Crystal & Case & Theory & Remark & Result \\
\hline
CoCp2 adsorbed on Ge(100)-(2×1), with one Cl on each dimer atom & coverage 0.78 per nm², intact & r2SCAN+rVV10 & the gap nearly closes, so it's sensitive to the cell and method & shortest nonbonded distance from H of the adsorbed species to Cl of the substrate surface 2.84 Å; largest Δr(Co–C) upon adsorption -0.074 Å; maximum adsorption-induced C–C bond length change 0.015 Å \\
Hf(NEtMe)4 adsorbed on chlorinated monoclinic HfO2(-111), with 2.3 terminal Cl and 6.9 bridging Cl per nm² & non-dissociative adsorption, θ = 0.76 nm⁻² & r2SCAN+rVV10 & - & shortest nonbonded distance from H of the adsorbed species to Cl of the substrate surface 2.77 Å \\